Calculated properties

Si2H6* → 2 SiH3* step on Mo(110) bearing an adlayer of 1.7 (CH3)3CN/nm², slab cell with a surface area of 1.75 nm² by harmonic transition-state theory on r²SCAN+rVV10//rev-vdW-DF2 (remark: the same calculation in rev-vdW-DF2 missed its lab check on clean surfaces' barriers; an adsorbed state may be short-lived; only a state on top of the layer, and a chemisorbed one may have been missed; it may split as it lands; the path may rise further; only an estimate, as no saddle converged; further bonds break past the saddle) => 200 °C forward rate constant, log10(k/s⁻¹) 7.0, 300 °C forward rate constant, log10(k/s⁻¹) 7.6, 400 °C forward rate constant, log10(k/s⁻¹) 8.1
dissociation of adsorbed IrCl3 into adsorbed IrCl2 and Cl on CO-precovered Ir(111) (7.8 CO per nm²), slab cell with a surface area of 1.03 nm² by harmonic transition-state theory on rev-vdW-DF2 (remark: this method missed its lab check on clean surfaces' barriers; the layer rearranges into a higher form than its reference, and a lower one may exist; may be too fast, as any rise to the separated fragments isn't counted) => 200 °C forward rate constant, log10(k/s⁻¹) 7.1, 300 °C forward rate constant, log10(k/s⁻¹) 8.1, 400 °C forward rate constant, log10(k/s⁻¹) 8.7, decadic logarithm of the reactive sticking coefficient at 300 °C in the absence of blocking by the layer 0.0
reaction Rh(hfac)(CO)2* → Rh(CO)2* + hfac* on Rh(111) precovered with 23.5 B per nm², 1.57 nm² cell, hfac: hexafluoroacetylacetonate by harmonic transition-state theory on RPBE//rev-vdW-DF2 (remark: the surface itself rearranges; the layer has a lower arrangement that the search missed; the saddle has no imaginary mode on a rigid slab; the search may have missed a lower arrangement of the layer; DFT didn't follow the whole path; an earlier saddle may be higher; may be too fast, as any rise to the separated fragments isn't counted) => 200 °C forward rate constant, log10(k/s⁻¹) 2.8, 300 °C forward rate constant, log10(k/s⁻¹) 4.5, 400 °C forward rate constant, log10(k/s⁻¹) 5.6
elementary step CH3CH2OH* → CH3CH2O* + H* on O-covered Ru(0001) with 9.8 preadsorbed O atoms per nm², slab cell with a surface area of 1.02 nm² by harmonic transition-state theory on RPBE//rev-vdW-DF2 => 200 °C forward rate constant, log10(k/s⁻¹) 2.1, 300 °C forward rate constant, log10(k/s⁻¹) 4.0, 400 °C forward rate constant, log10(k/s⁻¹) 5.4, log10 of the reverse rate constant in s⁻¹ at 300 °C, per site at unit coverages 8.3